First-principles data

CCSD(T)//ωB97X-D3(BJ) predicts that the gas-phase dissociation Zn(SiMe3) → Zn + SiMe3 (remark: not checked against measurements) has a bond dissociation energy (BDE) at 0 K of 0.63 eV.
LAK predicts that interstitial O atom in a TaN(001)/amorphous Al$_2$O$_3$/TaN(001) structure with 4.8 O/nm² added (8.8 Å from the electrode's outer plane at interface 2, in the amorphous Al2O3, 8.0×10¹³ per cm²) (remark: one site in one model; includes a wider rearrangement of the stack; a lone defect's would differ; only one void was searched; not checked against measurements) has an E$_f$(E$_F$,electrode) relative to molecular O$_2$ of -2.66 eV.
r²SCAN + Landauer transport predicts that the (21-32) twin boundary in WC-type MoP (remark: this method missed its lab check on pure metals' clean boundaries) has a resistance-area product of 2.27 fΩ m², a mean reflection coefficient for electrons of 60.1 % and a Landauer conductance per unit area of 0.2645 ×10¹⁵ S/m².
DD-PBE0 gives F interstitial in amorphous In-Zn-O (In:Zn = 1:3) (at a site where it rests at charge -1 as a fluoride ion, with F bonded to Zn at 2.03 Å, Zn at 2.09 Å, Zn at 2.26 Å, Fermi level at the conduction band minimum, against ½F2) (remark: a learned potential made the glass; not checked against measurements; one site in one model) an E$_{form}$, charge state -1 of -3.34 eV.
ωB97M-V without VV10//ωB97X-D3(BJ) gives gaseous PH2(SiH3) (name: (silyl)phosphine) a dipole moment of 0.56 D.
harmonic transition-state theory on RPBE//rev-vdW-DF2 gives SiCl$_3$I* → SiCl$_3$* + I* on Ru/Si-terminated RuSi(110) with the CsCl structure (remark: the reactant is unbound in this method, so this means little) a log10 of the rate constant of the forward reaction in s⁻¹ at 200 °C of 6.0, a log10 of the rate constant of the forward reaction in s⁻¹ at 300 °C of 7.2 and a log10 of the rate constant of the forward reaction in s⁻¹ at 400 °C of 8.0.
PBE0-D3(BJ)/SMD//B3LYP-D4 predicts that the ring opening of SiF$_2$O(SiH$_2$O)$_2$, a cluster model of strained SiO$_2$, by OH⁻ in aqueous solution at the Si–O bond of SiF$_2$-O (3 further explicit waters, etchant at 1 mol/L, associative path) (remark: this method missed its lab check) has a ΔG of the reactant complex vs. separated reactants (25 °C) of 32.6 kJ mol⁻¹, a relative Gibbs energy of TS1 (Si-O bond forming and H transfer, 25 °C, separated reactants taken as zero) of 32.7 kJ mol⁻¹, a relative Gibbs energy of the intermediate adduct (25 °C, separated reactants taken as zero) of -49.1 kJ mol⁻¹, a Gibbs energy at 25 °C of the second transition state, where the silicon–oxygen bond breaks, referenced to infinitely separated reactants of -14.7 kJ mol⁻¹ and a G$_{rel}$ of the product complex (25 °C, reference: infinitely separated reactants) of -64.4 kJ mol⁻¹.
a collision-limit estimate on ωB97M(2)//PBE0-D3(BJ) gives the gas-phase reaction SI2 → SI + I (remark: not checked against measurements; spin-orbit coupling is treated only roughly) a log10 k$_∞$ (s⁻¹), upper bound, 200 °C of -1.2, a log10 k$_∞$ (s⁻¹), upper bound, 300 °C of 1.8 and a log10 k$_∞$ (s⁻¹), upper bound, 400 °C of 3.8.
HSE06+D3(BJ)//r²SCAN+rVV10 predicts that a cluster of 6 Rh atoms on a WS$_2$ monolayer (lowest form found, unreacted with the surface) (remark: the same calculation in r2SCAN+rVV10 missed its lab check) has a binding energy per atom relative to isolated adatoms (positive = bound) of 0.78 eV, an E$_b$ = (E$_{slab}$ + n E$_{atom}$ − E$_{cluster}$/slab)/n of 3.24 eV and a reaction energy for dissociation into adsorbed fragments of 4 and 2 atoms of 1.59 eV.
PBE0-D3(BJ) predicts that gaseous SiH3(OSiMe3) has a dipole moment of 1.06 D, a HOMO energy, E$_{HOMO}$ of -8.12 eV, a theoretical HOMO/LUMO gap, ΔE$_H$-L of 7.81 eV, an E$_{ZPVE}$ of 368.9 kJ mol⁻¹, a standard entropy S° at 298 K of 426 J/(mol K) and a wavenumber of the strongest IR-active mode in the harmonic approximation of 1091 cm⁻¹.
vdW-DF2 predicts that HI adsorbed on bare W(110) (coverage 0.88 per nm², intact) (remark: the same calculation in r2SCAN+rVV10 missed its lab check; at best metastable, as a reacted form is lower in r2SCAN+rVV10) has an adsorption energy (negative if bound) of -0.30 eV.
DFT-HSE06 gives a vacancy of Bi in free-standing monolayer BiOCl (remark: the same atoms are lower as another defect; such sites, shapes and spins missed their lab check) a total spin magnetization for charge state 0 of 1 μ_B, a total spin magnetization for charge state -1 of 0.0 μ_B and a total spin magnetization for charge state -2 of 1 μ_B.
CCSD(T)//PBE0-D3(BJ) predicts that the gas-phase reaction SiH3(NSi2H6) + H2O → SiH2(NSi2H6)(OH) + H2 (NSi2H6: disilylamido) has a reaction enthalpy at 298 K of -95.8 kJ mol⁻¹.
r²SCAN ΔSCF on r²SCAN+rVV10 geometries predicts that a surface Ru atom (bonded to 9 Ru, and to N of the adsorbate; 0.1 Å above the adsorbate-free surface's top heavy atom) beside reacted SiH2(NMe2)2 (split into C4H13N2Si (on Ru) and H (on Ru)) on bare Ru(0001) (coverage 0.99 per nm²) (remark: its lab check passed, but had no case like this; other products may be lower) has a Ru 3d5/2 BE (vs. E$_F$, one-point calibration to experiment) of 279.85 eV, a Ru 3d5/2 core-level shift with respect to the substrate line of -0.15 eV, an initial-state contribution to the Ru 3d5/2 core-level shift relative to the substrate peak of -0.13 eV and a final-state contribution to the Ru 3d5/2 core-level shift relative to the substrate peak of -0.02 eV.
LAK on r²SCAN geometries predicts that an O atom (bonded to 1 In, 2 Ga and 1 Zn; 2.86 Å from the defect) at interstitial H (charge -1; as a hydroxyl; nearest metals Ga at 2.5 Å, Ga at 2.6 Å, Zn at 2.6 Å, In at 2.8 Å and Ga at 2.8 Å) in non-crystalline In–Ga–Zn oxide with [In]:[Ga]:[Zn] = 1:2:1 (remark: such values missed their lab check; a learned potential made the glass; it may ionize in a larger cell; metals trap two of the electrons, and in HSE06 such forms are almost never as stable as charge +1) has a nuclear quadrupole coupling constant C_Q of ¹⁷O of 1.56 MHz.
LAK on r²SCAN geometries gives a Zn atom (neighbours O at 1.98, 2.02, 2.08 and 2.24 Å; nearest metal Zn at 2.96 Å; 1.9 Å from the defect) at an O vacancy (charge +1; the missing O was bonded to 3 Zn; nearest metals Zn at 1.9 Å, Zn at 1.9 Å, Zn at 2.5 Å, Zn at 3.0 Å and Zn at 3.0 Å) in non-crystalline In–Ga–Zn oxide with [In]:[Ga]:[Zn] = 1:1:4 (remark: not checked against measurements; a learned potential made the glass; it may ionize in a larger cell; the isotropic part lacks core polarization; this form is never the stable one in HSE06) a Fermi contact term a$_{iso}$ for ⁶⁷Zn of 158 MHz, a principal ⁶⁷Zn HFCC (smallest in magnitude) of 151 MHz, a ⁶⁷Zn hyperfine tensor eigenvalue of second-largest magnitude of 153 MHz and a largest-magnitude ⁶⁷Zn A-tensor principal component of 171 MHz.